Calculated properties

When gaseous SiH2FCl (name: chlorofluorosilane) is calculated with binary-encounter-Bethe (BEB) theory on G0W0 levels//ωB97X-D3(BJ) (remark: this method missed its lab check), the maximum total electron ionization cross section σ_max is 7.68 Å².
We ran r2SCAN on a Ga atom (with a share of the trapped electrons; neighbours O at 1.83, 1.85 and 1.99 Å; nearest metal Ga at 2.42 Å; 1.27 Å from the defect) at an O vacancy (charge 0; the missing O was bonded to 2 Ga and 1 Zn; nearest metals Ga at 1.3 Å, Ga at 1.5 Å, Zn at 2.6 Å, Zn at 3.1 Å and Zn at 3.1 Å) in a-Ga-Zn-O (cation ratio Ga:Zn = 1:5) (remark: not checked against measurements; a learned potential made the glass; with the core hole its sign may differ) and found that its initial-state Ga 1s core-level shift (CLS) from the mean Ga binding energy in the defect-free film is -0.12 eV and its Ga 1s binding energy shift without final-state effects, relative to the same atom in the absence of the defect is -0.07 eV.
We ran r2SCAN on an In atom (bonded to 4 O; 3.97 Å from the defect) at an O vacancy (charge 0; the missing O was bonded to 2 In and 1 Ga; nearest metals Ga at 1.5 Å, In at 1.7 Å, In at 2.2 Å, Ga at 3.3 Å and Ga at 3.5 Å) in amorphous oxide with a metal composition of In:Ga:Zn = 1:1:2 (remark: not checked against measurements; a learned potential made the glass; with the core hole its sign may differ) and found that its initial-state In 1s core-level shift (CLS) from the mean In binding energy in the defect-free film is 0.43 eV and its In 1s binding energy shift without final-state effects, relative to the same atom in the absence of the defect is 0.09 eV.
When a Hf dopant on a La site adjacent to a H interstitial in A-type La2O3 (charge 0, on the O site with 4 La at 2.37 to 2.45 Å, atom: Hf with 6 O at 2.09 to 2.18 Å, part of the defect) is calculated with PBEsol ΔSCF on r2SCAN geometries (remark: such values missed their lab check, which had only other elements; the frozen core may make Hf's shifts 10 to 20% too large), the Hf 4f core-level shift with respect to Hf_La in the +1 charge state is -0.12 eV.
We ran DD-r2SCAN on a Mg dopant on a Si site adjacent to a Ti dopant on a Si site in β-Si3N4 (energetically preferred configuration in each charge state) (remark: the supercell may bias an open shell's anisotropy; not checked against measurements) and found that its lowest principal value of the elastic dipole tensor for q = -1, E_F = E_VBM (positive = expansive) is 23.5 eV, its intermediate principal value of the elastic dipole tensor (positive = expansive) for charge state -1, Fermi level at the VBM is 26.9 eV and its P_max(q = -1, E_F = E_VBM), largest eigenvalue of the elastic dipole tensor (positive = expansion) is 33.7 eV.
When interstitial H near the interface of SiO2 on Ge(001) (0.4 Å into the amorphous SiO2 from interface 2, bonded to 1 O at charge +1, bonded to 1 O at charge -1) is calculated with HSE06 (remark: one site in one model; a metastable level; includes a wider rearrangement of the stack; its rebonding leaves an atom further out short of a bond; the H stays a proton, with its electrons on the stack's own atoms; its depth differs with its charge; this method missed its lab check; includes rebonding), the vertical charge transition level above the Ge VBM (charge 0 → -1) is 0.73 eV, the E_relax after vertical transition (0 → -1) is 0.65 eV and the ΔQ = (Σ m_i ΔR_i²)^½ between charge states 0 and -1 is 16.4 amu^½ Å.
When amorphous indium gallium tin oxide (In:Ga:Sn = 4:1:1 in atomic ratio) with interstitial hydrogen (sample #1, 155 atoms) is calculated with HSE06 + transition-state theory with r2SCAN prefactors (remark: a learned potential made the glass; the activation energy is too high, to judge by measurements on In-Ga-Zn oxides), the log10 D (cm²/s) at 100 °C, q = +1 is -18.4, the log10 D (cm²/s) at 200 °C, q = +1 is -14.8, the log10 D (cm²/s) at 300 °C, q = +1 is -12.6 and the log10 D (cm²/s) at 400 °C, q = +1 is -11.0.
When interstitial H near the interface of orthorhombic HfO2(100) on amorphous SiO2 (1.5 Å into the amorphous SiO2 from interface 2, bonded to 1 O at charge +1, bonded to 1 Hf + 1 Si at charge -1, Fermi level at the VBM of orthorhombic HfO2, against H2 molecules) is calculated with HSE06 (remark: one site in one model; the H stays a proton, with its electrons on the stack's own atoms; not checked against measurements), the formation energy, charge state 0 is 1.93 eV.
We ran HSE06 on a vanadium dopant on a Si site adjacent to a H interstitial in 4H-SiC (4H polytype, charge -2, spin 1, on the quasi-cubic site of Si, about Cs symmetry, nucleus: Si with 4 C at 1.83 to 1.93 Å and 1 H at 1.87 Å, 2.94 Å from the atom with the most spin, mean of 2 alike) (remark: the isotropic part lacks core polarization) and found that its ²⁹Si A-tensor principal component of least magnitude is -16.6 MHz, its ²⁹Si principal hyperfine coupling constant (intermediate in magnitude) is -16.9 MHz and its ²⁹Si principal hyperfine coupling constant of largest magnitude is -19.0 MHz.
We ran r2SCAN ΔSCF on r2SCAN+rVV10 geometries on an N atom (in C12H29N3Ta; bonded to C and Ta, and to Hf of the surface) of the adsorbed product of the step O-H* + Ta(NtBu)(NEt2)3 → O-Ta(NtBu)(NEt2)2* + HNEt2 on hydroxylated m-HfO2(-111) slab with 2.3 singly coordinated and 2.3 bridge-bonded OH groups per nm² of surface (surface coverage 0.76 nm⁻²) (remark: not checked against measurements; the product may have lower forms) and found that its core-level N 1s binding-energy shift (relative to N bonded to C and Ta in gaseous Ta(NtBu)(NEt2)3) is -0.11 eV, its initial-state part of the N 1s shift (relative to N bonded to C and Ta in gaseous Ta(NtBu)(NEt2)3) is 0.96 eV and its final-state (screening) part of the N 1s shift (relative to N bonded to C and Ta in gaseous Ta(NtBu)(NEt2)3) is -1.07 eV.
We ran harmonic transition-state theory on optB88-vdW//rev-vdW-DF2 on the reaction Al(C2H5)3Cl* → Al(C2H5)3* + Cl* on Al-terminated D023-ZrAl3(110) (remark: the same calculation in rev-vdW-DF2 missed its lab check on barriers; only an estimate, as no saddle converged; further bonds break past the saddle) and found that its decadic logarithm of the forward rate coefficient in s⁻¹ at 200 °C is 9.8, its decadic logarithm of the forward rate coefficient in s⁻¹ at 300 °C is 10.4, its decadic logarithm of the forward rate coefficient in s⁻¹ at 400 °C is 10.8 and its log10 of the reverse rate coefficient in s⁻¹ per surface site at 300 °C, for unit coverages of the reacting species is 8.6.
When the post-reactive complex for WO(CH3)F3 + Al(CH3)3 → WO(CH3)2F2 + Al(CH3)2F (ligand exchange, gas phase) (S = 0) is calculated with PW6B95-D3(BJ)//ωB97X-D3(BJ) (ωB97X-V for some structures) (remark: not checked against measurements), the ΔH_298 with respect to the isolated reactants is -174.7 kJ/mol.
When outward oxygen transport at the (10-10)-oriented ruthenium surface (O coverage 14.4 nm⁻² (10 per cell), least strongly bound atom, lowest-energy site at depth 2.15–4.3 Å → lowest-energy subsurface site at depth ≤ 2.15 Å, others stay on the surface) is calculated with RPBE + harmonic transition-state theory on rescaled rev-vdW-DF2 geometries and vibrations (remark: not checked against measurements), the log₁₀[k(200 °C)/s⁻¹] is -0.3, the log₁₀[k(300 °C)/s⁻¹] is 2.1 and the log₁₀[k(400 °C)/s⁻¹] is 3.7.
We ran r2SCAN on cleavage on the (001) plane of tetragonal Bi2O2Se (I4/mmm) (anti-ThCr2Si2-type structure, cut between atomic planes 1.81 Å apart, with Se outermost on one side and Bi on the other) and found that its traction at a rigid opening displacement of 0.15 Å is 4.88 GPa, its traction at a rigid opening displacement of 0.3 Å is 8.85 GPa, its traction at a rigid opening displacement of 0.45 Å is 11.9 GPa, its traction at a rigid opening displacement of 0.6 Å is 13.7 GPa, its traction at a rigid opening displacement of 0.8 Å is 14.9 GPa and its traction at a rigid opening displacement of 0.91 Å is 15.0 GPa.
We ran PBEsol at r2SCAN's lattice on an O dopant on an As site in cubic AlAs (Cs geometry, charge q = -1) and found that its average distance between the defect O and its 2 neighbouring Al atoms in a supercell of 64 lattice sites sampled at a single k-point is 1.853 Å.
When an ordered alloy with In on 1 of 16 Mo sites in Mo (Im-3m) (neutral Mo15In cell of symmetry Pm-3m, in tension along [100], other stresses relaxed) is calculated with RPBE, the tensile stress (true) at 1% extension is 2.84 GPa, the tensile stress (true) at 2.5% extension is 6.77 GPa, the tensile stress (true) at 5% extension is 12.4 GPa, the tensile stress (true) at 7.5% extension is 16.9 GPa, the tensile stress (true) at 10% extension is 19.7 GPa and the tensile stress (true) at 11.2% extension is 20.3 GPa.
When the gas-phase dissociation RhCp(PH3) → RhCp + PH3 is calculated with CCSD(T)//ωB97X-D3(BJ) (remark: not checked against measurements; a ground state's spin is unsure), the BDE at 0 K is 1.64 eV.
We ran r2SCAN+rVV10 on the reaction Si-H + HCl → Si-Cl + H2 of one molecule with one Si-H bond in hydrogenated a-Si containing 10 atomic percent hydrogen (represented by H12Si108) (scissile Si–H bond of 1.49 Å, picked for low TS energy, attacked Si bound to H at 1.49 Å and Si at 2.40, 2.44, 2.47 Å, leaving H bound to 1 Si) (remark: a learned potential made the glass; the highest of 2 saddles; a higher saddle may lie on the way) and found that its calculated E_g (Γ point, TS) is 1.13 eV.
When gaseous Rh(EtCp) (name: (ethylcyclopentadienyl)rhodium) is calculated with binary-encounter-Bethe (BEB) theory on G0W0 levels//ωB97X-D3(BJ) (remark: not checked against measurements), the electron-impact total ionization cross section (TICS) at 8 eV is 0.521 Å², the electron-impact total ionization cross section (TICS) at 10 eV is 1.99 Å², the electron-impact total ionization cross section (TICS) at 12 eV is 3.69 Å², the electron-impact total ionization cross section (TICS) at 15 eV is 6.99 Å², the electron-impact total ionization cross section (TICS) at 20 eV is 12.6 Å² and the electron-impact total ionization cross section (TICS) at 30 eV is 20.2 Å².
When a Ce dopant on an Al site in monoclinic Al7BN8 (Cm) (ordered alloy, Wyckoff position 4b, coordinated by 4 N at an average distance of 1.90 Å) is calculated with r2SCAN, the Bader charge of the Ce atom in charge state +2 is 2.03 e, the Bader charge of the Ce atom in charge state +1 is 2.03 e, the Bader charge of the Ce atom in charge state 0 is 1.80 e, the Bader charge of the Ce atom in charge state -1 is 1.53 e and the Bader charge of the Ce atom in charge state -2 is 1.49 e.
When the 13 O atoms (those within 4 Å of the defect) at interstitial H (charge -1; as H on metal; nearest metals Zn at 1.7 Å, In at 1.8 Å, Zn at 2.8 Å, Ga at 3.1 Å and In at 3.2 Å) in amorphous oxide with a metal composition of In:Ga:Zn = 3:1:1 is calculated with r2SCAN (remark: not checked against measurements; a learned potential made the glass; usually not the lowest form at this charge; without the cell's charged background, about 0.2 eV higher per unit of positive charge), the initial-state ⟨E_B(defect) − E_B(no defect)⟩ for the O 1s level of the same atoms is -0.07 eV.
When a B dopant on an Al site adjacent to a Li dopant on an Al site in wurtzite AlN (charge 0, spin 1, about C1 symmetry, nucleus: Al with 4 N at 1.87 to 1.91 Å, 3.03 Å from the atom with the most spin) is calculated with PBEsol on HSE06 geometries (remark: the isotropic part lacks core polarization), the ²⁷Al Fermi contact coupling A_iso is -9.19 MHz and the b(²⁷Al) = (A_∥ − A_iso)/2 is 0.43 MHz.
We ran HSE06 on r2SCAN geometries on an O atom (bonded to 3 In; to 4 In without the defect; 3.87 Å from the defect) at interstitial H (charge +1; as a hydroxyl; nearest metals Zn at 2.4 Å, In at 2.7 Å, In at 2.8 Å, In at 3.0 Å and In at 3.5 Å) in a-In-Zn-O (cation ratio In:Zn = 5:1) (remark: such values missed their lab check; a learned potential made the glass) and found that its ¹⁷O QCC (C_Q) is 2.40 MHz.
We ran RPBE on Mn-for-Al substitution at the CSL interface of Al3Sc(111) and Ti-terminated TiN(111) (solute coverage 1 atom per 0.87 nm², 1:4 coincidence cell, 0° rotation, TiN strained -3.4% and -3.4%) (remark: the same calculation in r2SCAN missed its lab check; an idealized interface, with no sites tried inside the TiN; the conductor would break within itself first) and found that its solute-induced change in the work of separation per solute atom in the Rice-Wang model, solute on the Al3Sc side after fracture (negative = embrittling) is 0.15 eV.